First-principles data

The reaction C-H* + RuO4 → C-(RuO4·H)* at a full inhibitor layer of butanoic acid (bound by nPrCOOH + OH* → C4H7O2* + H2O; 0.7 per nm²) on methyl-terminated amorphous SiO2 with residual OH (2.8 Si-CH3 and 1.4 OH per nm²), a model of SiOCH (in-plane cell area 1.45 nm²) was studied in rev-vdW-DF2//r2SCAN+rVV10 (remark: not checked against measurements; one patch of a glass that a learned potential made; the slab may have a lower form), where its ΔE‡ relative to the separated reactants equals 0.90 eV, its Ea from the adsorbed state equals 1.16 eV, its change in transition-state energy due to the inhibitor (inhibited − uninhibited, most favorable site on each) equals 0.07 eV and its energy of the adsorbed products relative to the separated reactants equals -0.61 eV. A Ga atom (bonded to 4 O at 1.82 to 1.85 Å) in amorphous InGaZnO4 (defect-free, quenched sample 2) was studied in HSE06 on r2SCAN geometries (remark: such values missed their lab check; a learned potential made the glass; the sign means little, as η is near 1), where its C_Q(⁷¹Ga) equals 11.6 MHz. adsorbed TaF5 on an unsupported MoS2 monolayer (non-dissociative adsorption, θ = 0.72 nm⁻²) was studied in RPBE-D3//r2SCAN+rVV10 (remark: not checked against measurements; counts from the monomer, though the vapour can be largely dimers), where its adsorption energy (negative if bound) equals -0.40 eV. Within ωB97M-V without VV10//ωB97X-D3(BJ), gaseous OsF2 (name: osmium difluoride) is found to have a μ_tot of 0.01 D. Within HSE06 on r2SCAN geometries, an O atom (bonded to 2 Ga and 1 Zn; 3.06 Å from the defect) at interstitial H (charge -1; as H on metal; nearest metals Ga at 1.5 Å, Ga at 1.8 Å, Ga at 3.0 Å, Ga at 3.1 Å and Ga at 3.2 Å) in amorphous Ga-Zn-O with Ga:Zn = 5:1 (remark: such values missed their lab check; a learned potential made the glass; usually not the lowest form at this charge) is found to have a NQCC C_Q for ¹⁷O of -4.93 MHz. Within r2SCAN-D4/SMD//B3LYP-D4, the aqueous cleavage of the Si-Si bond of Si(OSiH3)(SiH3)(OH)-SiH3 (a cluster model of silicon with oxygen) by F⁻ (3 extra explicit H2O, [etchant] = 1 M, associative pathway) (remark: this method missed its lab check) is found to have a Gibbs free energy of the reactant complex relative to the separated reactants at 25 °C of 12.7 kJ/mol, a ΔG‡(TS1) vs. separated reactants (Si–F formation, 25 °C) of 46.1 kJ/mol, a free energy ΔG of the reaction intermediate referenced to infinitely separated reactants (adduct, 25 °C) of 23.8 kJ/mol, a free-energy change at 25 °C on going from the separated reactants to the second transition state (in which Si–Si breaks and H is transferred) of 45.0 kJ/mol and a ΔG(separated reactants → product complex) at 25 °C of -84.2 kJ/mol. Within rev-vdW-DF2, Mo(CO)2* → Mo(CO)* + CO* on Mo(321) (remark: this method puts whole depositions too far uphill) is found to have an energy of reaction with all species adsorbed separately of 0.27 eV. Within r2SCAN+rVV10, a 5-atom Co cluster on Cu(100) (lowest flat-lying form) is found to have a shortest Co-Co internuclear distance in the cluster of 2.33 Å, a shortest distance to a surface Cu atom of 2.39 Å, a Q_Bader of the cluster of 0.44 e, a net Hirshfeld spin moment of the cluster of 10.2 Bohr magnetons and an adhesion energy relative to the free cluster frozen in its supported geometry (positive = bound) of 10.91 eV. Within transition-state theory on optB88-vdW//r2SCAN+rVV10, the reaction WF6 → WF5* + F* at a full inhibitor layer of aniline (bound by aniline + OH* → C6H6N* + H2O; 4.5 per nm²) on amorphous Al2O3 with 7.2 OH per nm² (1.11 nm² cell, gas at 10 Pa) (remark: not checked against measurements; a higher saddle may lie on the way; one patch of a glass that a learned potential made; the product can fall back, so it assumes a further step that takes 1 s; the slab has a lower form; with estimated vibrations) is found to have a log₁₀ of the net reaction rate per surface site (s⁻¹) at 250 °C, side reactions ignored of -33.6, a log₁₀ of the net reaction rate per surface site (s⁻¹) at 400 °C, side reactions ignored of -29.1 and a log₁₀ of the net reaction rate per surface site (s⁻¹) at 550 °C, side reactions ignored of -26.1. Within ωB97X-D3(BJ), gaseous Rh(C5Me5)(C2H4)⁺ (doublet, cation of: (ethylene)(pentamethylcyclopentadienyl)rhodium) is found to have a ZPVE of 7.566 eV. Titanium at an interstitial site in 4H-CSi (4H polytype, charge +3, spin 1/2, about Cs symmetry, nucleus: Si with 4 C at 1.77 to 2.13 Å and 1 Ti at 2.23 Å, 2.23 Å from the atom with the most spin) was studied in DD-PBE0 on HSE06 geometries, where its N↑ − N↓ in the atom's Voronoi cell equals 0.040 electrons. The initial uptake of tetrakis(dimethylamido)molybdenum after the inhibitor aniline (100 Pa; a layer with a one-molecule gap in each cell wherever it stays) on bare TiN(100) vs. amorphous Al2O3 (7.2 OH nm⁻²) (gas-phase precursor at a pressure of 10 Pa) was studied in transition-state theory on rev-vdW-DF2//r2SCAN+rVV10 (no better than guessing on published processes) (remark: this method missed its lab check on sticking probabilities; first steps on ideal surfaces, not a film's selectivity; one patch of a glass that a learned potential made; the slab has a lower form; this approach missed its lab check on selectivity; uptake on TiN(100) is rough), where its base-10 logarithm of the TiN(100)-to-Al2O3 uptake rate ratio at 150 °C equals -24.4, its base-10 logarithm of the TiN(100)-to-Al2O3 uptake rate ratio at 250 °C equals -21.1 and its base-10 logarithm of the TiN(100)-to-Al2O3 uptake rate ratio at 350 °C equals -18.1. Within BEEF-vdW on rescaled rev-vdW-DF2 geometries, I in place of one Si atom 4.9 Å below the Ni/Si-terminated NiSi(111) surface (axes b < a < c) (remark: the same calculation in rev-vdW-DF2 missed its lab check on pure metals) is found to have a formation energy of substitutional I on the Si site relative to HI(g) − 1/2 H2(g) and Si(s) of 3.50 eV. Within PBEsol ΔSCF on r2SCAN+rVV10 geometries, an N atom (bonded to 2 H and C, and to Ru of the surface; donating 2 H bonds to O) of intact adsorbed tBuNH2 on Ru(0001), with a quarter layer of O in hcp hollows (2×2) (coverage 0.99 per nm²) (remark: not checked against measurements) is found to have a core-level N 1s binding-energy shift (relative to N bonded to 2 H and C in gaseous tBuNH2, after adding the adsorbate-free surface's work function) of -0.03 eV. Within transition-state theory on optB88-vdW//r2SCAN+rVV10, the reaction Mo(PhEt)2 → C16H19Mo* + H* (by C-H scission; Mo(PhEt)2 = bis(ethylbenzene)molybdenum) at a full inhibitor layer of ethanol (bound by EtOH → C2H5O* + ½ H2; 6.7 per nm²), less one molecule per cell, on bare W(110) (1.48 nm² cell, gas at 10 Pa) (remark: not checked against measurements; an unconfirmed saddle; assumes that the H is carried off; the inhibitors move aside, over an unknown barrier; the reference layer relaxed to a lower form; with estimated vibrations) is found to have a log₁₀ of the net reaction rate per surface site (s⁻¹) at 150 °C, side reactions ignored of -10.1, a log₁₀ of the net reaction rate per surface site (s⁻¹) at 250 °C, side reactions ignored of -8.8 and a log₁₀ of the net reaction rate per surface site (s⁻¹) at 350 °C, side reactions ignored of -7.8. Within LAK + Landauer transport, the junction of (110)-oriented bcc tungsten and (111)-oriented fcc copper with 15.1 atoms of oxygen per nm² between them (layers listed bottom to top, 14:18 commensurate supercell, up to 1.3% strain, close-packed directions misaligned by 6° between successive crystals) (remark: the same calculation in r2SCAN missed its lab check on sharp joins of pure metals; an idealized interface) is found to have an ASR (area-specific resistance) of 6.78 fΩ m², a 1 − T̄ for electrons incident from the lower W (T̄ = mean transmission probability) of 82.0 %, a mean electron reflection probability for incidence from the upper Cu of 88.7 % and a Landauer conductance per unit cross-sectional area of 0.1260 ×10¹⁵ S/m².